Task: estimate the r²SCAN+rVV10 result for amorphous Zr94Al6 oxide (remark: a learned potential made the glass).
Answer: electronic dielectric constant 4.65 and zero-frequency dielectric constant 23.8

Q: What does r²SCAN+rVV10 give for amorphous Ti0.61Si0.39O2 (remark: a learned potential made the glass)?
A: The electronic dielectric constant is 3.75 and the zero-frequency dielectric constant is 12.2.

Q: What does r²SCAN+rVV10 give for amorphous Hf0.6Zr0.4O2 (remark: a learned potential made the glass)?
A: The electronic dielectric constant is 4.54 and the zero-frequency dielectric constant is 22.2.

Q: What does r²SCAN+rVV10 give for amorphous Ge0.55Ta0.45O2.225 (remark: a learned potential made the glass)?
A: The electronic dielectric constant is 3.56 and the zero-frequency dielectric constant is 11.7.

Task: estimate the r²SCAN+rVV10 result for amorphous Hf0.85Ba0.15O1.85 (remark: a learned potential made the glass).
Answer: electronic dielectric constant 4.11 and zero-frequency dielectric constant 19.2

Q: What does r²SCAN+rVV10 give for amorphous Si67B33 oxynitride with 18% N (remark: a learned potential made the glass)?
A: The electronic dielectric constant is 2.42 and the zero-frequency dielectric constant is 4.26.

Task: estimate the r²SCAN+rVV10 result for amorphous Si61K30Mg9 oxide (remark: a learned potential made the glass; the cells have voids).
Answer: electronic dielectric constant 2.21 and zero-frequency dielectric constant 6.12

Task: estimate the r²SCAN+rVV10 result for amorphous Hf66Ta21Si13 oxide (remark: a learned potential made the glass).
Answer: electronic dielectric constant 4.01 and zero-frequency dielectric constant 16.2

Q: What does r²SCAN+rVV10 give for amorphous Nb0.4Ta0.3Ti0.3O2.35 (remark: a learned potential made the glass)?
A: The electronic dielectric constant is 4.87 and the zero-frequency dielectric constant is 25.3.

Task: estimate the r²SCAN+rVV10 result for amorphous Zr0.5Te0.5O2 (remark: a learned potential made the glass).
Answer: electronic dielectric constant 4.40 and zero-frequency dielectric constant 20.2

Task: estimate the r²SCAN+rVV10 result for amorphous Sn0.74Zn0.17Ge0.09O1.83 (remark: a learned potential made the glass).
Answer: electronic dielectric constant 4.18 and zero-frequency dielectric constant 14.3

Task: estimate the r²SCAN+rVV10 result for amorphous Si0.56Al0.38Ca0.06O1.75 (remark: a learned potential made the glass).
Answer: electronic dielectric constant 2.29 and zero-frequency dielectric constant 5.37